Calculated properties

Calculations on the recoil ejection of SO from the surface of monolayer of MoS2, then modified (added O: 8.6 per nm²) (kick along the outward normal to the group SO as a whole, which has 2 S-O bonds to the surface and whose S lies 3.25 Å below the highest atom, 1.40 nm² cell at 0 K) with r2SCAN yield a mean S–O anchoring bond length, pre-kick of 1.68 Å, an intragroup S-O bond length before the kick of 1.44 Å, a Q_Bader(group) before recoil of 1.11 e, a Bader charge on the kicked S atom before the kick of 2.39 e and a mean Bader charge on the bonded O neighbors before the kick of -1.10 e.